{"compound": "SnCdAsP", "space_group": "I2₁2₁2₁", "method": "r2SCAN+rVV10", "shear modulus [GPa]": 28, "Young's modulus [GPa]": 73}
{"compound": "Ni7Pd", "space_group": "Fm-3m", "method": "r²SCAN", "shear modulus [GPa]": 94, "Young's modulus [GPa]": 243}
{"compound": "Ta₂ZrB₄", "space_group": "Immm", "method": "r²SCAN", "shear modulus [GPa]": 230, "Young's modulus [GPa]": 540}
{"compound": "HfSc₃O₆", "space_group": "P2₁/m", "method": "r²SCAN", "shear modulus [GPa]": 94, "Young's modulus [GPa]": 244}
{"compound": "PbNb2O6", "space_group": "C2/c", "method": "r²SCAN", "shear modulus [GPa]": 53, "Young's modulus [GPa]": 137, "expt.": "PbNb2O6 (phase not stated): Young's modulus 29 GPa (298 K, poled ceramic, constant field)"}
{"compound": "Bi₃Sr₂", "space_group": "Pnna", "method": "r²SCAN", "shear modulus [GPa]": 17, "Young's modulus [GPa]": 44}
{"compound": "Ba3MgRu2O9", "space_group": "P63/mmc", "method": "r²SCAN", "shear modulus [GPa]": 62, "Young's modulus [GPa]": 158}
{"compound": "In₃Y₆O₂", "space_group": "I4/mmm", "method": "r2SCAN+rVV10", "shear modulus [GPa]": 34, "Young's modulus [GPa]": 88}
{"compound": "C4N6", "space_group": "Cmce", "method": "r2SCAN+rVV10", "shear modulus [GPa]": 6, "Young's modulus [GPa]": 16}
{"compound": "Al₂Se₂S", "space_group": "Imm2", "method": "r2SCAN+rVV10", "shear modulus [GPa]": 23, "Young's modulus [GPa]": 58}
{"compound": "Sn₃Mn", "space_group": "P-1", "method": "r²SCAN", "shear modulus [GPa]": 17, "Young's modulus [GPa]": 45}
{"compound": "CaNi2Si", "space_group": "P63/mmc", "method": "LDA", "shear modulus [GPa]": 46, "Young's modulus [GPa]": 118}
{"compound": "HfLa₂O₅", "space_group": "Pnma", "method": "r²SCAN", "shear modulus [GPa]": 55, "Young's modulus [GPa]": 143}
{"compound": "CuPt-ordered In₀.₅Ga₀.₅P", "space_group": "R3m", "method": "r²SCAN", "shear modulus [GPa]": 43, "Young's modulus [GPa]": 108}
{"compound": "AuNiRb₂O₄", "space_group": "Amm2", "method": "r²SCAN", "shear modulus [GPa]": 15, "Young's modulus [GPa]": 39}
{"compound": "AlTa₆Sb", "space_group": "Pm-3", "method": "r²SCAN", "shear modulus [GPa]": 52, "Young's modulus [GPa]": 143}
{"compound": "V₂Cu₂CaO₈", "space_group": "P2₁/c", "method": "r2SCAN+U", "shear modulus [GPa]": 31, "Young's modulus [GPa]": 83}
{"compound": "Cd₃Au₂K", "space_group": "C2/m", "method": "r²SCAN", "shear modulus [GPa]": 8, "Young's modulus [GPa]": 23}
{"compound": "Ni₄Th₃Si₄", "space_group": "Immm", "method": "r²SCAN", "shear modulus [GPa]": 68, "Young's modulus [GPa]": 176}
{"compound": "ordered SnTe₀.₈₇₅S₀.₁₂₅", "space_group": "R3m", "method": "r2SCAN+rVV10", "shear modulus [GPa]": 24, "Young's modulus [GPa]": 59}
{"compound": "TlIn5Se7", "space_group": "P21/m", "method": "r2SCAN+rVV10", "shear modulus [GPa]": 22, "Young's modulus [GPa]": 56}
{"compound": "Ta3O8", "space_group": "Pmma", "method": "r²SCAN", "shear modulus [GPa]": 79, "Young's modulus [GPa]": 209}
{"compound": "Ga₂Ni₂Sr", "space_group": "I4/mmm", "method": "r²SCAN", "shear modulus [GPa]": 19, "Young's modulus [GPa]": 51}
{"compound": "Zn2GeSiN4", "space_group": "P21", "method": "r²SCAN", "shear modulus [GPa]": 114, "Young's modulus [GPa]": 288}
{"compound": "La3YO6", "space_group": "R-3", "method": "r2SCAN+rVV10", "shear modulus [GPa]": 45, "Young's modulus [GPa]": 121}
{"compound": "Y₈Si₁₁", "space_group": "Imm2", "method": "r²SCAN", "shear modulus [GPa]": 67, "Young's modulus [GPa]": 162}
{"compound": "UPt2Si", "space_group": "Pnma", "method": "r²SCAN", "shear modulus [GPa]": 46, "Young's modulus [GPa]": 126}
{"compound": "delafossite CuFeO2", "space_group": "R-3m", "method": "r²SCAN", "shear modulus [GPa]": 49, "Young's modulus [GPa]": 134}
{"compound": "K3InP2", "space_group": "Ibam", "method": "r²SCAN", "shear modulus [GPa]": 11, "Young's modulus [GPa]": 28}
{"compound": "SnSbSe₂Cl", "space_group": "C2/m", "method": "r2SCAN+rVV10", "shear modulus [GPa]": 14, "Young's modulus [GPa]": 36}
{"compound": "Rh₇Nb₃", "space_group": "Cmmm", "method": "r2SCAN+rVV10", "shear modulus [GPa]": 129, "Young's modulus [GPa]": 335}
{"compound": "Al₃Pd₄Mn", "space_group": "R-3m", "method": "r²SCAN", "shear modulus [GPa]": 52, "Young's modulus [GPa]": 141}